First-principles data

- AuMnLaGe2 (I-4m2): r²SCAN reflectance trough wavelength 660 nm, reflectance at the local minimum of the reflection spectrum 45 %
- Ta2CuO6 (C2/m): r2SCAN+U closest Ta–O contact distance 1.80 Å, closest Cu–O contact distance 1.90 Å
- C4H14F4N2O2V (P-1): r2SCAN+rVV10 energy above the hull (EAH) 85 meV per atom, crystal binding energy relative to isolated atoms 4.21 eV per atom, density 2.04 g/cm³
- Y2CaTe3 (Immm): r2SCAN+rVV10 closest Y–Te contact distance 3.07 Å, closest Ca–Te contact distance 3.09 Å
- LuLiK2Sb2 (Ibam): HSE06 theoretical min. direct gap 1.71 eV, theoretical SOC-corrected band gap 1.65 eV, theoretical lowest direct bandgap including spin-orbit interaction 1.70 eV
- Au5In4Al (P1): r²SCAN closest Au–Al contact distance 2.50 Å, closest Au–In contact distance 2.79 Å
- USc2Rb3Te6 (C2/m): r2SCAN+rVV10 formation enthalpy -1.39 eV per atom
- KTe2I8 (C2/m): r2SCAN+rVV10 volume per atom 42.2 A^3/atom
- PtPdSi (P-62m): r²SCAN Pd-4d N(E_F) per eV per Pd atom 0.11, Pt-5d N(E_F) per eV per Pt atom 0.11, Si-3p N(E_F) per eV per Si atom 0.20
- InPdAgO4 (Imma): r²SCAN energy above the hull (EAH) 74 meV per atom, crystal binding energy relative to isolated atoms 3.85 eV per atom, density 7.07 g/cm³
- PuNiSrO6 (C2/c): r2SCAN+U formation enthalpy -2.26 eV per atom
- CsIn2CrF6 (Pnnm): r2SCAN+U energy above the hull (EAH) 56 meV per atom, density 4.41 g/cm³
- PtPdNiCr (I-4m2): r²SCAN ⟨q_Bader⟩(Cr) 1.06 e, ⟨q_Bader⟩(Ni) 0.16 e, ⟨q_Bader⟩(Pd) -0.38 e, ⟨q_Bader⟩(Pt) -0.84 e
- cubic perovskite MnCsCl3: HSE06 theoretical band gap 5.32 eV
- Mo3Nb2Ta2 (R-3m): r²SCAN Fermi-level density of states g(E_F) in the presence of SOC 0.80 per eV per atom
- La6SbSe5 (C2/m), 121Sb Mössbauer spectrum: r2SCAN+rVV10 Sb isomer shift relative to InSb 1.23 mm/s, Sb quadrupole coupling constant 0.17 mm/s, V_zz at the Sb nucleus -0.39 ×10²¹ V/m², asymmetry parameter of the electric field gradient at Sb 0.11